r²SCAN run on KNdW2O8 in C2/m, neutral O vacancy, O-rich finished: formation energy = 5.20 eV
r²SCAN+rVV10 run on MgZnTeSe in R3m, neutral vacant Se site, Se-rich limit finished: formation energy = 4.15 eV
HSE06 run on La3YO6 in Ia-3, neutral vacant O site, O-rich limit finished: formation energy = 6.40 eV
r²SCAN+rVV10 run on Cu2InAlTe4 in I-4, neutral vacant Te site, Te-rich limit finished: formation energy = 2.64 eV
r²SCAN+U run on PdV2O6 in C2/c, neutral vacant O site, O-rich limit finished: formation energy = 3.61 eV
r²SCAN run on Sr2Pt3Al5 in Ibam, neutral vacant Sr site, Sr-rich limit finished: formation energy = 2.99 eV
r²SCAN run on Fe8Co2Ga in C2/m, neutral vacant Fe site, Fe-rich limit finished: formation energy = 1.59 eV
r²SCAN run on Cu2In2TeS3 in C2, neutral Cu vacancy, Cu-rich finished: formation energy = 0.47 eV